First-principles data

We ran the RPA on the spins' coupling (on r2SCAN+U's orbitals) on Cl14Mo3Ni2 (space group C2/m) and found that its E_AFM − E_FM (RPA) is -38 meV per magnetic atom.